DFT results

- orthorhombic ordered Zn0.75Hg0.25S (Amm2): vdW-DF3-opt2 ΔH_mix relative to ZnS (P42/mnm) and HgS (P42/mnm) 22.47 meV atom⁻¹